{"compound": "tetragonal BeAlF5", "space_group": "I-4", "method": "DD-r²SCANH", "bandgap difference (lowest direct − fundamental, DD-r2SCANH) [eV]": 0.08}
{"compound": "Na3AlF6", "space_group": "Fm-3m", "method": "DD-r²SCANH", "bandgap difference (lowest direct − fundamental, DD-r2SCANH) [eV]": 0.00}
{"compound": "orthorhombic Li3RhH4", "space_group": "Cmcm", "method": "DD-r²SCANH with spin-orbit coupling", "bandgap difference (lowest direct − fundamental, DD-r2SCANH) [eV]": 0.13}
{"compound": "triclinic Cs2Cd3Nb2S9", "space_group": "P1", "method": "DD-r²SCANH with spin-orbit coupling", "bandgap difference (lowest direct − fundamental, DD-r2SCANH) [eV]": 0.02}
{"compound": "hexagonal Ba4OCl6", "space_group": "P6_3mc", "method": "DD-r²SCANH with spin-orbit coupling", "bandgap difference (lowest direct − fundamental, DD-r2SCANH) [eV]": 0.10}
{"compound": "Cs2NaIrF6", "space_group": "R-3m", "method": "DD-r²SCANH with spin-orbit coupling", "bandgap difference (lowest direct − fundamental, DD-r2SCANH) [eV]": 0.00}
{"compound": "monoclinic TlZnPO4", "space_group": "P2_1", "method": "DD-r²SCANH with spin-orbit coupling", "bandgap difference (lowest direct − fundamental, DD-r2SCANH) [eV]": 0.15}
{"compound": "tetragonal Li2SrSiS4", "space_group": "I-42m", "method": "DD-r²SCANH with spin-orbit coupling", "bandgap difference (lowest direct − fundamental, DD-r2SCANH) [eV]": 0.00}
{"compound": "tetragonal SrTaO2N", "space_group": "P4/mbm", "method": "DD-r²SCANH with spin-orbit coupling", "bandgap difference (lowest direct − fundamental, DD-r2SCANH) [eV]": 0.00}
{"compound": "tetragonal K2Na2PdH4", "space_group": "I4mm", "method": "DD-r²SCANH with spin-orbit coupling", "bandgap difference (lowest direct − fundamental, DD-r2SCANH) [eV]": 0.80}
{"compound": "α-quartz SiO2", "space_group": "P3221", "method": "DD-r²SCANH", "bandgap difference (lowest direct − fundamental, DD-r2SCANH) [eV]": 0.31}
{"compound": "rhombohedral GaTa(BO3)2", "space_group": "R-3", "method": "DD-r²SCANH with spin-orbit coupling", "bandgap difference (lowest direct − fundamental, DD-r2SCANH) [eV]": 0.32}